Calculated properties

HSE06+BSE run on YAgO2 (P63/mmc) finished: binding energy of the lowest zero-momentum exciton = 0.544 eV, 589 nm refractive index with excitonic contributions included = 2.316
G0W0+BSE run on SiSe₂ (Ibam, no. 72) finished: binding energy of the lowest zero-momentum exciton = 0.797 eV, 589 nm refractive index with excitonic contributions included = 2.238
G0W0+BSE run on SrO2 (C2/c) finished: binding energy of the lowest zero-momentum exciton = 2.900 eV, first bright exciton energy EX = 5.578 eV, 589 nm refractive index with excitonic contributions included = 1.741
HSE06+BSE run on NaScS₂ (P3m1, no. 156) finished: binding energy of the lowest zero-momentum exciton = 0.405 eV, onset of the high-absorption region (α ≥ 10/μm) = 2.871 eV, reflectance R at λ = 589 nm = 21.62 %, optical constant n at 589 nm = 2.738
HSE06+BSE run on GeP, two-dimensional structure finished: binding energy of the lowest zero-momentum exciton = 0.503 eV, first bright exciton energy EX = 2.363 eV
HSE06+BSE run on AlNbO₄ (Fd3̄m, no. 227) finished: binding energy of the lowest zero-momentum exciton = 1.385 eV, first bright exciton energy EX = 4.986 eV, 589 nm refractive index with excitonic contributions included = 2.027
HSE06+BSE run on RbKH₂S₂O₆ (P1, no. 1), superlattice with 1/1 periodicity finished: binding energy of the lowest zero-momentum exciton = 2.303 eV, first bright exciton energy EX = 4.384 eV, 589 nm refractive index with excitonic contributions included = 1.688
HSE06+BSE run on RbCuC₂ (P4/mmm, no. 123) (remark: doubtful: the k-mesh, or the interpolation on it, may be too coarse) finished: binding energy of the lowest zero-momentum exciton = 0.925 eV, first bright exciton energy EX = 2.425 eV, onset of the high-absorption region (α ≥ 10/μm) = 2.241 eV
HSE06+BSE run on BaSrGaNbO₆ (R3̄m, no. 166), superlattice with 2/2 periodicity finished: binding energy of the lowest zero-momentum exciton = 0.816 eV, 589 nm refractive index with excitonic contributions included = 2.231
G0W0+BSE run on Na₂SiO₃ (Cmc2₁, no. 36) finished: binding energy of the lowest zero-momentum exciton = 1.207 eV, first bright exciton energy EX = 6.436 eV, 589 nm refractive index with excitonic contributions included = 1.550; vs expt.: refractive index 1.52 (orthorhombic, single listed value)